Simulation summary

## amorphous phase of In-Ga-Zn-O with 1:3:2 cation stoichiometry, Zn atom (bonded to 4 O; 3.98 Å from the defect) at interstitial H (charge -1; as H on metal; nearest metals Ga at 1.5 Å, Zn at 2.6 Å, Ga at 3.0 Å, Ga at 3.0 Å and Ga at 3.1 Å)
LAK on r2SCAN geometries results
remark: such values missed their lab check; a learned potential made the glass; usually not the lowest form at this charge
C_Q (e²qQ/h) of ⁶⁷Zn: 11.1 MHz

## a-InGaZnO4 (cooling rate 3 K/ps), Zn atom (bonded to 4 O; 3.25 Å from the defect) at an O vacancy holding one H (charge +1; as H on metal; the missing O was bonded to 2 In and 1 Ga; nearest metals Ga at 1.8 Å, In at 2.0 Å, In at 2.4 Å, Zn at 3.2 Å and Zn at 3.3 Å)
LAK on r2SCAN geometries results
remark: such values missed their lab check; a learned potential made the glass; the sign means little, as η is near 1
C_Q (e²qQ/h) of ⁶⁷Zn: -16.6 MHz

## amorphous phase of In-Ga-Zn-O with 5:1:3 cation stoichiometry, Zn atom (bonded to 4 O; to 5 O without the defect; 2.21 Å from the defect) at an O vacancy holding one H (charge +1; as H on metal; the missing O was bonded to 2 In and 1 Zn; nearest metals In at 2.1 Å, In at 2.1 Å, Zn at 2.2 Å, In at 3.2 Å and Zn at 3.2 Å)
HSE06 on r2SCAN geometries results
remark: such values missed their lab check; a learned potential made the glass
C_Q (e²qQ/h) of ⁶⁷Zn: -27.2 MHz

## amorphous phase of In-Ga-Zn-O with 1:2:1 cation stoichiometry, Zn atom (bonded to 4 O at 1.95 to 2.01 Å), pristine structure from quench run 4
r2SCAN results
remark: such values missed their lab check; a learned potential made the glass
C_Q (e²qQ/h) of ⁶⁷Zn: -16.8 MHz
electric field gradient asymmetry parameter: 0.34

## a-In-Zn-O (cation ratio In:Zn = 1:3), Zn atom (bonded to 4 O; 3.95 Å from the defect) at interstitial H (charge +1; as a hydroxyl; nearest metals Zn at 2.4 Å, Zn at 2.5 Å, Zn at 2.6 Å, In at 2.7 Å and Zn at 2.8 Å)
LAK on r2SCAN geometries results
remark: such values missed their lab check; a learned potential made the glass; includes a lasting rearrangement of the glass
C_Q (e²qQ/h) of ⁶⁷Zn: -13.2 MHz

## amorphous In-Zn oxide (In:Zn = 1:5), Zn atom (bonded to 3 O; to 4 O without the defect; 1.85 Å from the defect) at an O vacancy (charge 0; the missing O was bonded to 4 Zn; nearest metals Zn at 1.5 Å, Zn at 1.8 Å, Zn at 2.0 Å, Zn at 2.4 Å and Zn at 3.2 Å)
r2SCAN results
remark: such values missed their lab check; a learned potential made the glass
C_Q (e²qQ/h) of ⁶⁷Zn: 18.3 MHz
electric field gradient asymmetry parameter: 0.75

## amorphous phase of In-Ga-Zn-O with 2:1:2 cation stoichiometry, Zn atom (bonded to 4 O; 3.68 Å from the defect) at an O vacancy (charge +2; the missing O was bonded to 1 Ga and 3 Zn; nearest metals Ga at 2.1 Å, Zn at 2.2 Å, Zn at 2.3 Å, Zn at 2.7 Å and Zn at 3.2 Å)
r2SCAN results
remark: such values missed their lab check; a learned potential made the glass; includes a lasting rearrangement of the glass
C_Q (e²qQ/h) of ⁶⁷Zn: -14.8 MHz
electric field gradient asymmetry parameter: 0.86

## amorphous In-Ga-Zn oxide (In:Ga:Zn = 2:1:1), Zn atom (bonded to 4 O; 3.46 Å from the defect) at an O vacancy holding two H (charge 0; as two H on metals; the missing O was bonded to 1 In, 1 Ga and 2 Zn; nearest metals In at 1.9 Å, Ga at 2.0 Å, Zn at 2.1 Å, Zn at 2.2 Å and Zn at 3.6 Å)
HSE06 on r2SCAN geometries results
remark: such values missed their lab check; a learned potential made the glass
C_Q (e²qQ/h) of ⁶⁷Zn: 24.5 MHz

## amorphous phase of In-Ga-Zn-O with 1:1:4 cation stoichiometry, Zn atom (bonded to 4 O; 2.32 Å from the defect) at interstitial H (charge +1; as a hydroxyl; nearest metals Zn at 2.3 Å, Zn at 2.4 Å, Zn at 2.4 Å, Zn at 2.6 Å and Zn at 2.7 Å)
LAK on r2SCAN geometries results
remark: such values missed their lab check; a learned potential made the glass; includes a lasting rearrangement of the glass
C_Q (e²qQ/h) of ⁶⁷Zn: -14.0 MHz

## a-In-Zn-O (cation ratio In:Zn = 1:2), Zn atom (bonded to 4 O at 1.95 to 2.06 Å), pristine structure from quench run 2
HSE06 on r2SCAN geometries results
remark: such values missed their lab check; a learned potential made the glass
C_Q (e²qQ/h) of ⁶⁷Zn: 19.3 MHz

## amorphous phase of In-Ga-Zn-O with 3:1:2 cation stoichiometry, Zn atom (bonded to 4 O; to 5 O without the defect; 3.05 Å from the defect) at an O vacancy holding one H (charge +1; as H on metal; the missing O was bonded to 2 In and 2 Zn; nearest metals Zn at 1.9 Å, In at 2.1 Å, In at 2.9 Å, Zn at 3.1 Å and Ga at 3.1 Å)
LAK on r2SCAN geometries results
remark: such values missed their lab check; a learned potential made the glass
C_Q (e²qQ/h) of ⁶⁷Zn: 33.2 MHz

## amorphous phase of In-Ga-Zn-O with 5:1:6 cation stoichiometry, Zn atom (bonded to 4 O at 1.91 to 2.09 Å), pristine structure from quench run 4
LAK on r2SCAN geometries results
remark: such values missed their lab check; a learned potential made the glass
C_Q (e²qQ/h) of ⁶⁷Zn: 21.9 MHz

## amorphous phase of In-Ga-Zn-O with 2:1:3 cation stoichiometry, Zn atom (neighbours O at 1.93, 1.99, 2.14 and 2.36 Å; H at 1.77 Å; nearest metal Zn at 2.88 Å; 1.77 Å from the defect) at an O vacancy holding one H (charge +1; as H on metal; the missing O was bonded to 2 In and 1 Zn; nearest metals Zn at 1.8 Å, In at 2.0 Å, In at 2.3 Å, In at 3.3 Å and Zn at 3.5 Å)
HSE06 on r2SCAN geometries results
remark: such values missed their lab check; a learned potential made the glass
C_Q (e²qQ/h) of ⁶⁷Zn: -19.8 MHz
electric field gradient asymmetry parameter: 0.58

## amorphous phase of In-Ga-Zn-O with 2:3:1 cation stoichiometry, Zn atom (bonded to 4 O; 3.02 Å from the defect) at interstitial H (charge +1; as a hydroxyl; nearest metals Ga at 2.4 Å, In at 2.6 Å, In at 2.9 Å, Zn at 3.0 Å and Ga at 3.1 Å)
r2SCAN results
remark: such values missed their lab check; a learned potential made the glass; includes a lasting rearrangement of the glass
C_Q (e²qQ/h) of ⁶⁷Zn: -3.7 MHz
electric field gradient asymmetry parameter: 0.86

## amorphous phase of In-Ga-Zn-O with 1:3:6 cation stoichiometry, Zn atom (with a share of the trapped electrons; neighbours O at 1.96, 1.98 and 2.03 Å; nearest metal Ga at 2.52 Å; 1.53 Å from the defect) at an O vacancy (charge 0; the missing O was bonded to 1 Ga and 3 Zn; nearest metals Zn at 1.5 Å, Ga at 1.5 Å, Zn at 2.0 Å, Zn at 2.3 Å and Zn at 3.4 Å)
HSE06 on r2SCAN geometries results
remark: such values missed their lab check; a learned potential made the glass
C_Q (e²qQ/h) of ⁶⁷Zn: 14.9 MHz
electric field gradient asymmetry parameter: 0.30

## amorphous phase of In-Ga-Zn-O with 4:2:3 cation stoichiometry, Zn atom (bonded to 5 O; to 4 O without the defect; 3.08 Å from the defect) at interstitial H (charge -1; as a hydroxyl; nearest metals In at 2.6 Å, In at 2.7 Å, In at 2.8 Å, In at 2.8 Å and Zn at 3.1 Å)
HSE06 on r2SCAN geometries results
remark: such values missed their lab check; a learned potential made the glass; it may ionize in a larger cell; metals trap two of the electrons, and in HSE06 such forms are almost never as stable as charge +1; includes a lasting rearrangement of the glass; the sign means little, as η is near 1
C_Q (e²qQ/h) of ⁶⁷Zn: -14.5 MHz